| crystal | system | method | remark | extra thermal resistivity at T = 300 K [m K/kW] |
|---|---|---|---|---|
| beta-silicon nitride | vanadium substituting for silicon, q = +1, defect density 1×10²⁰ cm⁻³, without phonon-carrier scattering, orientational average | r2SCAN + T-matrix and Boltzmann transport | this method missed its lab check on dopants that give free carriers; the defect's scattering is probably a little low; this method makes the pure crystal's conductivity far too high | 3.3 |